Calculated properties

lucabindiite (KAs$_{4}$O$_{6}$Cl) by hybrid DFT (HSE06) => computed VBM–CBM gap 4.64 eV
Ca2Pb (Pnma) by DFT (r2SCAN) => net magnetization 0.00 Bohr magnetons per atom
titanyl sulfate (P2$_{1}$2$_{1}$2$_{1}$) by hybrid DFT (HSE06) => computed lowest direct bandgap 4.34 eV
Ag3Tl7 (P63mc) by DFT (r2SCAN) => volume per atom 26.1 Å³/atom
InMg$_{2}$B$_{2}$ (P6$_{3}$/mmc) by DFT (r2SCAN) => energy width ΔE of the transparent range above the lowest plasmon resonance 0.00 eV, width of the hyperbolic energy window 0.33 eV, CIELAB chroma 2, L* colour parameter 88, red–green coordinate a* 0.00, b* (yellowness/blueness) -2
TlGe$_{3}$TeI$_{5}$ (P2$_{1}$/m) by HSE06 with spin-orbit coupling => HSE06 spin splitting at the conduction band minimum 0.000 meV, bandgap calculated using HSE06 with SOC 1.93 eV, VB-edge spin splitting Δ$_{v}$ from HSE06 0.000 meV, α$_{R}$ (CBM, HSE06) 0.00 eV Å, HSE06 valence-band-edge Rashba constant 0.00 eV Å, direct–fundamental bandgap difference ΔE$_{g}$ in HSE06 with SOC 0.00 eV
filled skutterudite Fe$_{4}$LaSb$_{12}$ by DFT (r2SCAN) => ΔE$_{f}$ -0.14 eV per atom
NaAgN$_{2}$O$_{6}$ (R-3) by hybrid DFT (HSE06) => computed lowest direct bandgap 3.98 eV
magnesium diselenite (Pbcn) by hybrid DFT (HSE06) => computed lowest direct bandgap 4.38 eV
PZT 50/50 (Cm) by r2SCAN+rVV10 => volume per atom 13.6 Å³/atom
HgTlLi$_{3}$Te$_{3}$ (Pmm2) by r2SCAN+rVV10 => lowest optical phonon frequency 6 1/cm, highest Γ-point phonon frequency including LO–TO splitting 353 1/cm, vibrational frequency of thallium moving in phase with its own copies 30 1/cm
MgLi$_{3}$Si$_{2}$ (R3m) by DFT-PBEsol => logarithmic average phonon frequency ω$_{log}$ 20.9 meV, product λ⟨ω²⟩ of EPC constant and mean square phonon frequency 215 meV²
GaPtBa$_{2}$ (R3m) by DFT (r2SCAN) => volume per atom 38.7 Å³/atom
Ga$_{3}$Re (Pnma) by DFT (r2SCAN) => ΔE$_{f}$ -0.12 eV per atom
zinc-blende aluminum phosphide by DFT (r2SCAN) => high-frequency relative permittivity 7.33, lowest zone-center optical phonon frequency 439 1/cm, highest Γ-point phonon frequency including LO–TO splitting 500 1/cm [measured: electronic permittivity 7.6 (zincblende, 300 K)]
Ga2SnO4 (Ama2) by DFT-PBEsol => maximum eigenvalue of the hole effective-mass tensor 12.1 m₀, hole DOS mass 6.44 m₀, energy separation to the next band at the valence band maximum 0.46 eV, minimum VB1–VB2 splitting over states near the VBM 0.08 eV
Cu3Se2S (Cmcm) by r2SCAN+rVV10 => energy width ΔE of the transparent range above the lowest plasmon resonance 0.00 eV, width of the hyperbolic energy window 0.39 eV, CIELAB chroma 10, L* colour parameter 62, red–green coordinate a* -9, b* (yellowness/blueness) 6
Cd3ZnGe4O12 (R-3) by DFT (r2SCAN) => electron effective mass m* 0.25 m₀
ZrRb$_{2}$Te$_{2}$Se (Cmc2$_{1}$), gap: HSE06, wavelength: 589, thickness: 500 by r2SCAN+rVV10 => computed Kane energy parameter of the lowest vertical band-to-band transition 0.02 eV
Al$_{2}$NaKSi$_{2}$O$_{8}$ (P1) by DFT (r2SCAN) => high-frequency relative permittivity 2.37, lowest optical phonon frequency 53 1/cm, highest Γ-point phonon frequency including LO–TO splitting 1108 1/cm, polar coupling factor 1/ε(∞) − 1/ε(0) 0.277
Al$_{2}$BaTe$_{4}$ (P4/nbm) by r2SCAN+rVV10 => mass density 4.75 g/cm3, E$_{compound}$ − E$_{competing}$ phases -69 meV atom⁻¹, cohesive energy per atom 3.88 eV per atom
CdCu$_{2}$GeF$_{8}$ (Cmmm) by r2SCAN+D4 => net magnetization 0.00 Bohr magnetons per atom
Sr₂HgWO₆ (C2/m) by DFT (r2SCAN) => net magnetization 0.00 Bohr magnetons per atom
GaCuLi (P6$_{3}$/mmc), wavelength: 250, thickness: 10 by DFT-PBEsol => b* (yellowness/blueness) 9, CIELAB chroma 13, solar-weighted absorptance of a planar surface 22 %, T$_{vis}$ (daylight, 10 nm thick film) 38 %, width of the hyperbolic energy window 0.00 eV, polarised reflectance contrast ΔR at 250 nm 6 points